DFT results

Compound & Space group & System & observed & Method & Remark & ΔEf [eV/atom] \\
\hline
Bi2S3O12 & C2/c, #15 & - & Bi2S3O12 (phase not stated): formation enthalpy = -607.1 kcal/mol (298 K) & r²SCAN+D3(BJ)-ATM & - & -1.51 \\
AuAg2Sn4 & C2/m, #12 & - & - & MS-PBEl & doubtful: it includes the strain energy of another functional's geometry & -0.10 \\
CaY2Au2AgIn3 & Imm2, #44 & - & - & DFT-LDA & doubtful: it includes the strain energy of another functional's geometry & -0.71 \\
Ti2CO & I41/amd, #141 & - & - & DFT (PBEsol) & - & -1.87 \\
Mg3PtAl3Ge2 & P-62m, #189 & - & - & r²SCAN+SOC & - & -0.50 \\
WSeTe & C2/m, #12 & sheet, 1 ML & - & rev-vdW-DF2 & doubtful: it includes the strain energy of another functional's geometry & -0.22 \\
Nb2MoVS8 & Pmm2 & - & - & r²SCAN+D3(BJ) & doubtful: it includes the strain energy of another functional's geometry & -1.16 \\
geikielite (MgTiO3) & R-3 & - & formation enthalpy = -1571.1 kJ/mol (298 K) & DFT-LDA & doubtful: it includes the strain energy of another functional's geometry & -3.38 \\
AgSn4 & Ccce & - & - & DFT-LDA & doubtful: it includes the strain energy of another functional's geometry & 0.01 \\
KEuPdO3 & C2/m, #12 & - & - & DFT (PBEsol) & - & -1.82 \\
ordered In0.25Al0.75Sb0.75As0.25 & P1, #1 & - & - & hybrid DFT (HSE06) & - & -0.32 \\
MnFe3PtNi3 & P4mm, #99 & - & - & DFT (PBEsol) & - & -0.03 \\
Ba3In2Bi4 & C2/m, #12 & - & - & DFT (PBEsol) & - & -0.67 \\
LaTiSnO6 & I-4 & - & - & DFT (PBEsol) & - & -2.42 \\
ordered Cd0.75Hg0.25O & Pmn21, #31 & - & - & DFT (r2SCAN) & - & -0.94 \\
Nb5SeO & Cmmm & - & - & MACE-MPA-0 (machine-learned potential) & doubtful: it includes the strain energy of another functional's geometry & -0.66 \\
ordered MgS0.2Se0.8 & Imm2, #44 & - & - & DFT (PBEsol) & - & -1.25 \\
TiSn2S6 & R-3, #148 & - & - & r²SCAN+D3(BJ) & - & -0.84 \\
MgLaNO & Pca21 & - & - & hybrid DFT (HSE06) & - & -2.01 \\
ordered In0.25Ga0.75Se0.75S0.25 & Pm, #6 & - & - & PET-OMat-S+D3(BJ) (machine-learned potential) & - & -0.56 \\
PbClBr & Pnma, #62 & - & - & hybrid DFT (HSE06) & - & -1.14 \\
AlGaN2 & P3m1 & - & - & DFT-LDA & doubtful: it includes the strain energy of another functional's geometry & -1.19 \\
Mg3Hf3Zr & P63/m & - & - & DFT (r2SCAN) & - & 0.09 \\
Sc2In2GaN5 & Immm & - & - & optB88-vdW & doubtful: it includes the strain energy of another functional's geometry & -0.79 \\
Hf2ZrNi3Ga3 & Amm2, #38 & - & - & MS-B86bl & doubtful: it includes the strain energy of another functional's geometry & -0.70 \\
YWB4 & Pbam & - & - & DFT (PBEsol) & - & -0.64 \\
Ba2CaLa3Ge3Sn3 & C2, #5 & - & - & SevenNet-0 (machine-learned potential) & - & -0.71 \\
Ag2SiSeTe2 & Cmc21, #36 & - & - & hybrid DFT (HSE06) & - & -0.22 \\
Sr3Ca2Al5Sn & P-6m2, #187 & - & - & revTPSS & doubtful: it includes the strain energy of another functional's geometry & -0.35 \\
RhSb3Se3S5 & Cm & - & - & rev-vdW-DF2 & - & -0.30 \\
Ir2O2F3 & C2/c, #15 & - & - & DFT (PBEsol) & - & -1.11 \\
Ba2Y2TeSe3H2 & Fmmm, #69 & - & - & PET-OMAD-S (machine-learned potential) & - & -1.47 \\